Computed values

DFT-PBEsol run on Ag3Cu2Al2 (space group R3m, #160), substitutional Ni on the Cu site (NiCu) (next to 6 Ag and 6 Cu), sublattice concentration 1/8 finished: substitution energy E_sub = 0.33 eV
r²SCAN+SOC run on La2Y2Zr3O12 (space group R-3), Lu substituting for La, 1 in 4 (remark: doubtful: it includes the strain energy of another functional's geometry) finished: substitution energy E_sub = 0.11 eV
SevenNet-0 (machine-learned potential) run on Co3ZnGa2 (space group P4/mmm, #123), substitutional Al on the Co site (AlCo) (next to 8 Ga), sublattice concentration 1/12 finished: substitution energy E_sub = 0.57 eV
WC run on NbS (space group P3m1, #156), substitutional Ce on the Nb site (CeNb), sublattice concentration 1/18 (remark: doubtful: it includes the strain energy of another functional's geometry) finished: substitution energy E_sub = -0.20 eV
rev-vdW-DF2 run on ordered Sn0.4Ge0.2Si0.4 (space group C2/m, #12), substitutional As on the Ge site (AsGe), sublattice concentration 1/6 (remark: doubtful: it includes the strain energy of another functional's geometry) finished: substitution energy E_sub = 0.31 eV
SevenNet-l3i5 (machine-learned potential) run on Pt2NiCuAl6 (space group Cm, #8), substitutional Zn on the Pt site (ZnPt) (next to 8 Al, 2 Cu and 1 Pt), sublattice concentration 1/6 finished: substitution energy E_sub = 2.58 eV
DFT-r2SCAN run on FeGaGe (space group Fddd, #70), substitutional Al on the Ge site (AlGe), sublattice concentration 1/12 (remark: doubtful) finished: substitution energy E_sub = -0.54 eV
DFT-PBEsol run on Ca2Rh3Pt (space group R-3m, #166), substitutional Ba on the Ca site (BaCa), sublattice concentration 1/8 finished: substitution energy E_sub = 1.06 eV
DFT-r2SCAN run on SiO2 (space group P212121, #19), substitutional Mg on the Si site (MgSi) (site 2 of 2), sublattice concentration 1/16 finished: substitution energy E_sub = 7.24 eV
DFT-r2SCAN run on CaP (space group P-62m, #189), substitutional Pb on the P site (PbP) (site 1 of 2), sublattice concentration 1/18 finished: substitution energy E_sub = 2.58 eV
PET-OMAD-S (machine-learned potential) run on MoN (space group P3m1, #156), substitutional Ti on the Mo site (TiMo), sublattice concentration 1/18 finished: substitution energy E_sub = -3.32 eV
r²SCAN-L run on alpha-Pt2Si, substitutional Mn on the Si site (MnSi), sublattice concentration 1/8 (remark: doubtful: it includes the strain energy of another functional's geometry) finished: substitution energy E_sub = 1.04 eV
MACE-MPA-0 (machine-learned potential) run on ZrAuAl2 (space group P4/mmm, #123), substitutional Zn on the Al site (ZnAl), sublattice concentration 1/16 finished: substitution energy E_sub = 0.42 eV
DFT-HSE06 run on Mo2SSeTe2 (space group P1), P substituting for Se, 1 in 6 (remark: doubtful: it includes the strain energy of another functional's geometry) finished: substitution energy E_sub = 1.44 eV
DFT-PBEsol run on Sc2HfIn (space group P4/mmm), Lu substituting for Sc, 1 in 16 finished: substitution energy E_sub = 0.15 eV
DFT-HSE06 run on Th2Al2C3 (space group Pnnm, #58), substitutional Zr on the Th site (ZrTh), sublattice concentration 1/8 (remark: doubtful: it includes the strain energy of another functional's geometry) finished: substitution energy E_sub = 0.48 eV